Q: What does PET-OMAD-S (machine-learned potential) give for TiRh2Pd (space group P4/mmm)?
A: The c44 is 154.7 GPa, the Poisson's ratio (Voigt–Reuss–Hill average) is 0.275, the vL (polycrystal) is 6.016 km s⁻¹, the transverse elastic wave velocity in the polycrystal is 3.354 km s⁻¹ and the ΘD (elastic) is 462.5 K.

Task: estimate the mBEEF result for the copper silver aluminum bromide CuAgAl2Br8 (space group C2, no. 5).
Answer: V/N 33.3 A^3/atom

Task: estimate the DFT-LDA result for ordered Cs0.5K0.5LaO2 (space group P-6m2, no. 187) (remark: doubtful: it includes the strain energy of another functional's geometry).
Answer: formation enthalpy -2.90 eV/atom

Q: What does GFN1-xTB (tight binding) give for the bismuth aluminum selenide Bi3AlSe6 (space group R3m, no. 160) (remark: without LO-TO splitting)?
A: The top zone-centre optical mode is 277 cm-1.

Task: estimate the vdW-DF-cx result for V6PtNi (space group Pm-3).
Answer: density of states within about 0.2 eV of the Fermi energy 1.393 states/eV per atom

Task: estimate the PET-OMat-S (machine-learned potential) result for kesterite copper cadmium germanium sulfide.
Answer: c44 37.80 GPa, Poisson's ratio (Voigt–Reuss–Hill average) 0.321, vL (polycrystal) 4.814 km s⁻¹, transverse elastic wave velocity in the polycrystal 2.472 km s⁻¹ and ΘD (elastic) 301.9 K

Task: estimate the r²SCAN+D3(BJ) result for CdZnI3Br (space group P1).
Answer: V/N 38.9 A^3/atom

Q: What does TM give for ordered Hf0.5Ti0.5In0.5Al0.5 (space group P4mm, no. 99)?
A: The V/N is 18.4 A^3/atom.

Q: What does vdW-DF2 give for LuFeNO (space group P4/mmm) (remark: doubtful: it includes the strain energy of another functional's geometry)?
A: The formation enthalpy is -1.67 eV/atom.

Q: What does optB86b-vdW give for ordered AuAlS0.5Se1.5 (space group C2, no. 5)?
A: The computed VBM–CBM gap is 1.88 eV.

Q: What does HSE06+D3 give for HgI2Br (space group P1, no. 1)?
A: The max. Γ phonon freq. (computed cell) is 238.6 cm-1.

Task: estimate the HSE result for the Ti-Ir compound TiIr7 (space group Fm-3m, no. 225) (ε_biax = -1% in the (001) plane).
Answer: computed VBM–CBM gap 0.00 eV

Q: What does r²SCAN give for the Ir-Au compound IrAu3 (space group I4/mmm, no. 139) (same cell size and shape as IrPt3)?
A: The in-plane ρλ product is 8.557 10⁻¹⁶ Ω m² and the product of resistivity and electron mean free path along the c direction is 12.54 10⁻¹⁶ Ω m².

Q: What does HSE give for the titanium niobium nitride Ti3NbN4 (space group Pmm2, no. 25)?
A: The computed VBM–CBM gap is 0.00 eV.

Task: estimate the SevenNet-0 (machine-learned potential) result for Ba2InAsO6 (space group Fm-3m).
Answer: V/N 13.8 A^3/atom

Q: What does r²SCAN give for the Mn-Co-Al compound Mn2CoAl3 (space group P4/mmm, no. 123) (remark: without LO-TO splitting)?
A: The top zone-centre optical mode is 375 cm-1.